PBEsol on HSE06 geometries run on theta-Al2O3 (No. 12), complex formed by a F-for-O substitution and a F-for-O substitution, charge -1, spin 1/2, on the O site with 3 Al at a mean 1.83 Å and the O site with 3 Al at a mean 1.79 Å, about C1 symmetry, nucleus: O with 3 Al at 1.75 to 1.90 Å, 3.06 Å from the atom with the most spin finished: ¹⁷O isotropic hyperfine coupling constant = -44.3 MHz, A_dip(¹⁷O) (A∥ = A_iso + 2A_dip) = -4.14 MHz, nuclear quadrupole coupling constant of ¹⁷O = 2.44 MHz, net spin within the atom's Voronoi cell = 0.038 electrons
PBEsol on HSE06 geometries run on monoclinic HfO2 (No. 14), complex formed by an Al-for-Hf substitution and a Ti-for-Hf substitution, charge 0, spin 1/2, about C1 symmetry, nucleus: O with 1 Al at 2.10 Å, 1 Ti at 2.24 Å and 1 Hf at 2.26 Å, with the most spin (remark: a lower, rearranged state exists) finished: ¹⁷O isotropic hyperfine coupling constant = -24.7 MHz, A_dip(¹⁷O) (A∥ = A_iso + 2A_dip) = -90.9 MHz, nuclear quadrupole coupling constant of ¹⁷O = -8.85 MHz, net spin within the atom's Voronoi cell = 0.634 electrons
DD-PBE0 on HSE06 geometries run on HfZrO4 (No. 7), complex formed by a Sr-for-Hf substitution and a Ta-for-Hf substitution, polar orthorhombic phase, Hf and Zr in alternate (001) planes, charge -2, spin 1/2, about C1 symmetry, nucleus: O with 2 Zr at 2.09 to 2.12 Å, 1 Ta at 2.14 Å and 1 Sr at 2.33 Å, 2.14 Å from the atom with the most spin finished: ¹⁷O isotropic hyperfine coupling constant = 1.58 MHz, A_dip(¹⁷O) (A∥ = A_iso + 2A_dip) = -3.60 MHz, nuclear quadrupole coupling constant of ¹⁷O = 2.27 MHz, net spin within the atom's Voronoi cell = 0.038 electrons